{"formula": "MgLa6Si", "sg": "P4/mmm, No. 123", "xc": "PET-OMAD-S (machine-learned potential)", "C44 [GPa]": 15.60}
{"formula": "BaNbSb2", "sg": "I4/mmm, No. 139", "xc": "SevenNet-l3i5 (machine-learned potential)", "C44 [GPa]": 10.89, "ν (Hill average)": 0.379, "polycrystalline longitudinal sound velocity [km/s]": 3.248, "polycrystalline shear wave velocity [km/s]": 1.432, "θD from elastic constants [K]": 153.4}
{"formula": "ZrHfO4", "sg": "R-3m, No. 166", "case": "constrained to the ZrTiO4 lattice", "xc": "PBEsol", "C44 [GPa]": 194.7, "ν (Hill average)": 0.335, "polycrystalline longitudinal sound velocity [km/s]": 7.595, "polycrystalline shear wave velocity [km/s]": 3.788, "θD from elastic constants [K]": 588.3}
{"formula": "Sr3FeTeO7", "sg": "I4mm, No. 107", "xc": "CHGNet 0.3.0 (machine-learned potential)", "C44 [GPa]": 32.81, "ν (Hill average)": 0.299, "polycrystalline longitudinal sound velocity [km/s]": 5.245, "polycrystalline shear wave velocity [km/s]": 2.806, "θD from elastic constants [K]": 381.6}
{"formula": "ScPt3", "sg": "Pm-3m, No. 221", "case": "constrained to the ScGa3 lattice", "xc": "r²SCAN+rVV10", "C44 [GPa]": 94.22, "ν (Hill average)": 0.289, "polycrystalline longitudinal sound velocity [km/s]": 4.136, "polycrystalline shear wave velocity [km/s]": 2.254, "θD from elastic constants [K]": 292.8}
{"formula": "Ti4C3Si", "sg": "P63/mmc", "xc": "PET-MAD-S 1.6 (machine-learned potential)", "C44 [GPa]": 157.9, "ν (Hill average)": 0.214, "polycrystalline longitudinal sound velocity [km/s]": 9.012, "polycrystalline shear wave velocity [km/s]": 5.439, "θD from elastic constants [K]": 790.1}
{"formula": "RuMn3Te8", "sg": "R-3, No. 148", "xc": "PET-OMat-S (machine-learned potential)", "C44 [GPa]": 73.66}
{"formula": "ThB2C", "sg": "R-3m, No. 166", "xc": "MACE-MPA-0 (machine-learned potential)", "C44 [GPa]": 62.52, "ν (Hill average)": 0.298, "polycrystalline longitudinal sound velocity [km/s]": 5.977, "polycrystalline shear wave velocity [km/s]": 3.204, "θD from elastic constants [K]": 458.6}
{"formula": "Ba2PbZrO6", "sg": "P4/mmm, No. 123", "xc": "MACE-MPA-0 (machine-learned potential)", "C44 [GPa]": 60.08}
{"formula": "KHgSb", "sg": "P63/mmc, No. 194", "xc": "PBEsol", "remark": "doubtful", "C44 [GPa]": 9.67, "ν (Hill average)": 0.241, "polycrystalline longitudinal sound velocity [km/s]": 2.748, "polycrystalline shear wave velocity [km/s]": 1.605, "θD from elastic constants [K]": 164.3}
{"formula": "Bi2RuAlO6", "sg": "P4/mmm", "xc": "MACE-MPA-0 (machine-learned potential)", "C44 [GPa]": 32.29, "ν (Hill average)": 0.375, "polycrystalline longitudinal sound velocity [km/s]": 5.251, "polycrystalline shear wave velocity [km/s]": 2.349, "θD from elastic constants [K]": 346.4}
{"formula": "LiTaRu2", "sg": "Fm-3m, No. 225", "case": "constrained to the LiWRu2 lattice", "xc": "r²SCAN", "C44 [GPa]": 70.15, "ν (Hill average)": 0.353, "polycrystalline longitudinal sound velocity [km/s]": 5.297, "polycrystalline shear wave velocity [km/s]": 2.525, "θD from elastic constants [K]": 354.2}